DFT results

Mo₃ReS₈ (Imm2) (shear strain of +5.4% between the [001] and [010] directions) was studied in GFN1-xTB (tight binding), where its density of states within about 0.4 eV of the Fermi level equals 0.239 states/eV per atom.

Ti3Nb (Amm2) was studied in DFT (PBE), where its density equals 5.590 g/cm³, its mean distance to the nearest neighbour equals 2.828 Å, its lattice constant a equals 9.439 Å, its lattice constant b equals 2.984 Å, its lattice constant c equals 4.988 Å and its shortest distance from Nb to another atom equals 2.815 Å.